Calculated properties

trigonal AlB3P2As2 (P3m1), -2% biaxial strain parallel to (0001); PET-OMat-S (machine-learned potential); energy relative to the unstrained cell: 8.857 meV/atom; mean in-plane stress, positive in tension: -4.790 GPa
monoclinic SiGe3O8 (C2); DFT (PBEsol); volume: 14.7 Å³ per atom
rhombohedral LaNiAl4Ge2 (R-3m), +1% biaxial strain parallel to (0001); AM05; density of states within about 0.2 eV of the Fermi level: 0.245 states/eV per atom
W2AlNi (Pmm2); PBEsol+DMFT; largest lasting moment of a d shell in the paramagnet: 0.150 μB; largest instantaneous moment of a d shell: 1.047 μB; mass enhancement of the quasiparticles: 1.202